Formula & Space group & Method & Result \\
\hline
TiFeO3 & R3c & TPSS & magnetic moment 0.80 μB per atom \\
carbon diselenide (CSe2) & #136 & SOGGA & electron band mass 1.24 mₑ \\